DFT results

compound  space group  system  theory  result
cubic RuCoGa<sub>2</sub>  Fm-3m  (110) surface, t<sub>film</sub> = 6.2 Å  DFT (LDA)  electronic DOS in a window of about ±0.2 eV centered on the Fermi energy 1.080 states/eV per atom; spin polarisation in the vicinity of the Fermi level -25.95 %; maximum local spin moment 0.472 μB
BaPb3  R-3m  (0001) surface, 22.6 Å film  DFT (LDA)  electronic DOS in a window of about ±0.2 eV centered on the Fermi energy 0.514 states/eV per atom
Zr4NbN4  I4/m  (100) surface, 7.1 Å film  DFT-PBEsol  electronic DOS in a window of about ±0.2 eV centered on the Fermi energy 0.441 states/eV per atom
tetragonal AuAg<sub>2</sub>In  I4/mmm  -  r²SCAN+SOC  electronic DOS in a window of about ±0.2 eV centered on the Fermi energy 0.290 states/eV per atom; average electron speed at the Fermi level 11.58 10⁵ m/s
monoclinic BaCu<sub>4</sub>P<sub>2</sub>  C2/m  (110) surface, t<sub>film</sub> = 3.8 Å  r²SCAN+SOC  electronic DOS in a window of about ±0.2 eV centered on the Fermi energy 0.237 states/eV per atom
hexagonal Fe<sub>3</sub>As  P6<sub>3</sub>/mmc  (10-10) surface, t<sub>film</sub> = 4.3 Å  DFT-PBEsol  electronic DOS in a window of about ±0.2 eV centered on the Fermi energy 0.886 states/eV per atom; spin polarisation in the vicinity of the Fermi level -25.11 %; maximum local spin moment 2.545 μB
rhombohedral Sr<sub>2</sub>CuSi  R3m  (11-20) surface, t<sub>film</sub> = 6.2 Å  MS-B86bl  electronic DOS in a window of about ±0.2 eV centered on the Fermi energy 0.510 states/eV per atom
rhombohedral Sc<sub>2</sub>SbTe  R-3m  (11-20) surface, t<sub>film</sub> = 8.2 Å  DFT-PBEsol  electronic DOS in a window of about ±0.2 eV centered on the Fermi energy 0.721 states/eV per atom